transgranular (lattice) diffusion of As in fcc Cu / PBEsol (remark: the same calculation in r2SCAN missed its lab check) / activation enthalpy of diffusion, including any defect formation enthalpy 1.78 eV
shorted FeCAP made of (001)-oriented Pca21 Hf0.5Zr0.5O2 and Mo(110) electrodes, 8 cation planes thick, ordered alloy, bcc Mo strained to fit the film, abrupt single-domain model, polarization counted from cubic fluorite, with 1/2 O added and 1/2 H added for each outermost cation at its top interface, at the top electrode / PBEsol on r2SCAN+rVV10 geometries (remark: the same calculation in r2SCAN+rVV10 missed its lab check; includes any change in the interface's bonding) / change in electron Schottky barrier height on polarization reversal (P away from minus toward the electrode) 0.27 eV
clean (001) surface of silicon with 2×1 periodicity, reaction C (adatom) + Si (top layer) → C (top layer) + Si (adatom) (an adatom's exchange into the top layer), 2.36 nm² supercell / HSE06-D3(BJ)//r2SCAN+rVV10 (remark: not checked against measurements) / E_a 0.95 eV / E_a,rev 1.52 eV
wurtzite GaN, arsenic dopant on a nitrogen site, charge +1, spin 1/2, about C1 symmetry, nucleus: Ga with 3 N at 1.92 to 1.93 Å and 1 As at 2.28 Å, 2.28 Å from the atom with the most spin / HSE06 (remark: the isotropic part lacks core polarization) / A_iso(⁶⁹Ga) -53.4 MHz / axial hyperfine coupling constant b of ⁶⁹Ga (with A∥ = a + 2b) 1.48 MHz
shorted FeCAP made of (001)-oriented Pca21 Hf0.5Zr0.5O2 and W(110) electrodes, 8 cation monolayers, ordered alloy, bcc W epitaxially strained to the film, abrupt interfaces, single domain, cubic fluorite reference for P, O added at the top interface (added atoms per outermost cation = 1/2) / TASK on r2SCAN+rVV10 geometries (remark: not checked against measurements) / polarisation-induced change in mean electron barrier Δφ_n (both interfaces, up state minus down state) -0.38 eV
Ru (P63/mmc), randomly placed interstitial O atoms, 12.0 per 100 lattice sites / PBEsol / closest O···O contact 2.37 angstrom / minimum O–Ru nearest-neighbor distance 1.88 angstrom / closest Ru···Ru contact 2.32 angstrom
polar orthorhombic HfO2 (space group 29) with cation-site Be at 9.38% and compensating O vacancies on 4.69% of the O sublattice, no applied stress, random alloy modelled by one Hf29Be3O61 SQS, single-domain, axis convention: 1 the longest axis, 3 parallel to P on the fluorite-referenced branch / r2SCAN (remark: not checked against measurements; the polar phase is strongly distorted; a more distorted form of the stress-free polar phase is lower) / C11 318 GPa / C22 369 GPa / C33 368 GPa / C23 116 GPa / C13 102 GPa / C12 115 GPa
amorphous InGaZnO4 (cooled at 3 K/ps), In atom (bonded to 6 O; to 5 O without the defect; 2.70 Å from the defect) at interstitial H (charge +1; as a hydroxyl; nearest metals Zn at 2.4 Å, In at 2.6 Å, In at 2.7 Å, Zn at 2.9 Å and Zn at 3.0 Å) / r2SCAN (remark: not checked against measurements; a learned potential made the glass; without the cell's charged background, about 0.2 eV higher per unit of positive charge; with the core hole its sign may differ) / ΔE_B(In 1s, initial state) with respect to the pristine-film In average 0.07 eV / initial-state In 1s core-level binding energy shift relative to the same atom in the defect-free structure 0.03 eV